Crystal  Theory  Energy relative to the zinc blende structure [meV/atom]
B1 magnesium sulfide  LDA  -86.45